First-principles data

- rhombohedral rubidium yttrium iodide (Rb3YI6) in R-3: DFT-r2SCAN theoretical density 3.574 g/cm³, average nearest-neighbor distance 3.230 Å, unit cell dimension a 9.188 Å, unit-cell edge length c 21.10 Å, average first-shell bond length around the I site 3.040 Å
- tetragonal Ti2MoNi intermetallic in P4/mmm: DFT-r2SCAN theoretical density 7.130 g/cm³, average nearest-neighbor distance 2.663 Å, unit cell dimension a 3.111 Å, unit-cell edge length c 6.026 Å, average distance from the Ni site to its 14 nearest neighbors 2.839 Å
- Mg2GeO4 in Fd-3m, -1% biaxial strain in the (001) plane: DFT-r2SCAN theoretical density 4.439 g/cm³, average nearest-neighbor distance 1.854 Å, shortest Ge nearest-neighbour distance 1.777 Å, longest Ge bond length in the first coordination shell 1.777 Å, perpendicular strain ε_⊥ along the (001) normal 0.805 % [expt.: unstrained Mg2GeO4 (spinel, Fd-3m): density = 4.389 g/cm³ (single crystal, 298 K)]
- orthorhombic potassium lanthanum fluoride (KLa2F7) in Cmmm: DFT-r2SCAN theoretical density 3.685 g/cm³, average nearest-neighbor distance 2.430 Å, unit cell dimension a 7.539 Å, unit-cell parameter b 11.74 Å, unit-cell edge length c 4.581 Å, average distance from the La site to its 7 nearest neighbors 2.375 Å
- cubic lutetium aluminum nitride (Lu3AlN) in Pm-3m: DFT-r2SCAN theoretical density 9.528 g/cm³, average nearest-neighbor distance 2.501 Å, unit cell dimension a 4.620 Å, average distance from the Lu site to its 2 nearest neighbors 2.310 Å
- tetragonal TaCs2OCl5 in I4mm: DFT-r2SCAN theoretical density 3.881 g/cm³, average nearest-neighbor distance 2.544 Å, unit cell dimension a 7.105 Å, unit-cell edge length c 10.85 Å, average first-shell bond length around the Ta site 1.739 Å
- In6Bi2SbTe2Se in Cm: DFT-r2SCAN theoretical density 7.430 g/cm³, average nearest-neighbor distance 2.997 Å, unit cell dimension a 13.66 Å, unit-cell parameter b 6.180 Å, unit-cell edge length c 8.707 Å, angle β between the conventional lattice vectors a and c 108.1 °
- rhombohedral cadmium tin telluride (CdSnTe2) in R-3m: DFT-r2SCAN theoretical density 6.710 g/cm³, average nearest-neighbor distance 3.098 Å, unit cell dimension a 4.408 Å, unit-cell edge length c 42.91 Å, average distance from the Cd site to its 6 nearest neighbors 3.065 Å
- trigonal mercury cadmium selenide (HgCdSe2) in P3m1: DFT-r2SCAN theoretical density 6.689 g/cm³, average nearest-neighbor distance 2.665 Å, unit cell dimension a 4.357 Å, unit-cell edge length c 14.22 Å, average distance from the Cd site to its 4 nearest neighbors 2.661 Å
- hexagonal lithium strontium copper antimonide (LiSr2CuSb2) in P-6m2: DFT-r2SCAN theoretical density 5.011 g/cm³, average nearest-neighbor distance 2.930 Å, unit cell dimension a 4.630 Å, unit-cell edge length c 8.734 Å, average distance from the Sb site to its 3 nearest neighbors 2.673 Å
- rhombohedral Ba2IrNi intermetallic in R3m: r2SCAN+D3(BJ) theoretical density 6.630 g/cm³, average nearest-neighbor distance 2.827 Å, unit cell dimension a 4.254 Å, unit-cell edge length c 25.20 Å, average distance from the Ba site to its 6 nearest neighbors 3.199 Å
- tetragonal rubidium iron bromide (Rb2FeBr4) in I4/mmm: DFT-r2SCAN (remark: not the ground state) theoretical density 3.834 g/cm³, average nearest-neighbor distance 2.860 Å, unit cell dimension a 5.324 Å, unit-cell edge length c 16.70 Å, average distance from the Fe site to its 6 nearest neighbors 2.639 Å